Crystal & Space group & Case & Method & Volume change [%] \\
\hline
intermetallic RuCo$_{3}$Ag & No. 160 & under an applied pressure of 2 GPa & r²SCAN & -1.095 \\
SO$_{3}$ & No. 114 & under an applied pressure of 1 GPa & r2SCAN+D3(BJ) & -4.613 \\